Calculated properties

Calculations on the Ca 2p3/2 XPS peak of calciotantite (CaTa4O11) with HSE06 yield an EB referred to the valence-band maximum (VBM) of 343.15 eV. With HSE06, we obtain for the Au 4f7/2 XPS peak of La3Au3Sb4 [I-43d, cubic] an EB referred to the valence-band maximum (VBM) of 83.61 eV. Calculations on the Se 3d XPS peak of Cu2Ga2Se3S [C2, monoclinic] (reference: 2H-NbSe2, in space group 194) with r2SCAN yield an EB referred to the valence-band maximum (VBM) of 54.52 eV, a XPS chemical shift of 1.42 eV, an initial-state CLS of 0.83 eV and a final-state part of the XPS binding energy shift of 0.59 eV. With r2SCAN, we obtain for the Ge 3d XPS peak of Ag2GeS3 [Cmc2_1, orthorhombic] (reference: germanium, in space group 227) an EB referred to the valence-band maximum (VBM) of 30.28 eV, a XPS chemical shift of 0.92 eV, an initial-state CLS of 0.69 eV and a final-state part of the XPS binding energy shift of 0.23 eV. Calculations on the Sn 3d XPS peak of LiNbO3-type zinc metastannate (reference: white tin, in space group 141) with r2SCAN yield an EB referred to the valence-band maximum (VBM) of 484.52 eV, a XPS chemical shift of -0.38 eV, an initial-state CLS of -2.12 eV and a final-state part of the XPS binding energy shift of 1.74 eV. Calculations on the Ba 3d5/2 XPS peak of barium zirconium borate (BaZr(BO3)2) [R-3, rhombohedral] with HSE06 yield an EB referred to the valence-band maximum (VBM) of 773.64 eV. Calculations on the Se 3d XPS peak of Sc2TeSe2 [Immm, orthorhombic] (reference: 2H-NbSe2, in space group 194) with r2SCAN yield an EB referred to the valence-band maximum (VBM) of 53.37 eV, a XPS chemical shift of 0.27 eV, an initial-state CLS of -0.33 eV and a final-state part of the XPS binding energy shift of 0.61 eV. Calculations on the In 3d5/2 XPS peak of InAlP2 [I-42d, tetragonal] with HSE06 yield an EB referred to the valence-band maximum (VBM) of 440.89 eV.